{"compound": "8H-zinc monosulfide", "system": "-1.5% biaxial strain parallel to (0001)", "method": "MACE-MPA-0 (machine-learned potential)", "energy relative to the unstrained cell [meV/atom]": 4.366, "mean in-plane stress, positive in tension [GPa]": -2.361}